Within r²SCAN on PBEsol geometries, random vacancies on the Ti sublattice of AlTi in P4/mmm, no. 123 (24% of Ti sites, equivalent to 11.8 per 100 total lattice sites) (remark: the lattice partly rebuilt itself on relaxing; a cell changed shape, which a film might not allow; not fully relaxed) is found to have a rough proportion of the projected density of states (PDOS) at the Fermi energy due to titanium of 96 % and a rough proportion of the projected density of states (PDOS) at the Fermi energy due to aluminum of 4 %. Within PBE0-D3(BJ), the gas-phase reaction TiH(OtBu)3 → Ti(OtBu)2 + tBuOH (remark: not checked against measurements; the saddle lies below the separated products; the products need a change of spin) is found to have a single-step barrier height in enthalpy at 298 K of 238.0 kJ mol⁻¹ and an entropy change from reactants to transition state at 298 K and 1 bar, one step of 22 J/(mol K). Bis(cyclopentadienyl)dimethylhafnium adsorbed on methyl-terminated amorphous SiO2 with residual OH (2.8 Si-CH3 and 1.4 OH per nm²), a model of SiOCH (surface cell area 1.45 nm², p = 10 Pa) was studied in transition-state theory on r²SCAN+rVV10 (remark: not checked against measurements; one patch of a glass that a learned potential made; the slab may have a lower form), where its log10 θeq of the intact molecule at 250 °C, neglecting reactions equals -7.8. Within r²SCAN+rVV10, Rh_4 on Si(111) terminated with 1 ML CH3, counted as one CH3 per top Si atom (remark: this method missed its lab check; reactions weren't searched for, so a lower one may exist) is found to have a relative energy of the surface-bond-cleaving geometry versus the lowest-lying intact geometry of -1.73 eV. Within HSE06-D3//r²SCAN+rVV10, atomic F adsorbed on hydroxylated β-Ga2O3(010), with 5.8 terminal OH and 5.8 bridging OH per nm² (surface concentration 0.73E14 cm-2) (remark: not checked against measurements; a bond of the surface opens) is found to have an adsorbate binding energy Eb (more negative = stronger binding) of -1.85 eV and an adsorption energy per half F2 molecule consumed, free F2 as reference of -1.08 eV. In vacancy with 3 added H atoms near the amorphous HfO2/amorphous In3GaZn2O8 interface (3.2 Å into the a-In3GaZn2O8 from interface 1) was studied in hybrid DFT (HSE06) (remark: one site in one model; includes a wider rearrangement of the stack; a broken-symmetry spin state; not checked against measurements), where its binding energy of 3 H atoms relative to separate interstitials 6.3 Å into amorphous In3GaZn2O8 (positive if bound), Fermi level at the amorphous In3GaZn2O8 valence-band edge equals -2.06 eV. Within hybrid DFT (HSE06), Ta_{i} in sinoite (Si2ON2) (remark: a lower state may be missing; a charge may not be stable; this method missed its lab check on levels) is found to have an emission linewidth at 300 K for hole capture by the +1 charge state of 0.65 eV. the reaction SiCl* + H* → HCl* + Si* on Si-terminated tetragonal WSi2(112) was studied in RPBE//rev-vdW-DF2, where its transition-state energy relative to the separately adsorbed reactants equals 1.54 eV.